Sn2 Sr1 Zn1(010) slab [P21/m, no. 11], film 11.3 angstroms in thickness; HISS; work function: 4.01 eV
In3 Sc1 Zr3, slab cut parallel to the (0001) plane, thickness ≈ 12 Å, indices referred to the ordered cell, Al substituted for the outermost In; HSE06 (remark: doubtful: this k-mesh is coarse for a metal); work function: 3.86 eV
Ca2 In1 Ir2(100) slab [P4/mbm, no. 127], film 10.3 angstroms in thickness; HSE06; work function: 2.87 eV
Pt(111) slab, film 9.0 angstroms in thickness; PBEsol; work function: 5.81 eV; vs experimental value: work function 5.7 eV (single crystal, (111) face, photoemission)
O4 Ta1 Ti1(001) slab [P2/c, no. 13], film 7.5 angstroms in thickness; v2-sregTM; work function: 3.83 eV
C4 V3 Zr1(11-20) slab [R-3m, no. 166], film 4.5 angstroms in thickness; PBEsol; work function: 4.09 eV
Al3 Ni1 Pt1 Rh1(110) slab [P4mm, no. 99], film 8.3 angstroms in thickness; PBEsol; work function: 4.87 eV
Bi4 S1 Y5(001) slab [I4/m, no. 87], film 6.1 angstroms in thickness; HSE03; work function: 3.56 eV
PtNi2Cu3 [P-6m2], (11-20) surface, 5.2 Å film; r2SCAN; work function: 4.62 eV
Al1 Co1 Fe4, slab cut parallel to the (110) plane, t ≈ 8 Å, outermost Al atoms replaced with Sn; HSE06 (remark: doubtful: the cells may be in different spin or electronic states, so their differences needn't come from the stated change); work function: 4.52 eV
Al1 Cu6 Zn5(010) slab [Cmmm, no. 65], film 12.6 angstroms in thickness; PBEsol; work function: 4.83 eV
Al4 Cu1 Ni1(10-10) slab [P-3m1, no. 164], film 9.8 angstroms in thickness; PBEsol; work function: 4.15 eV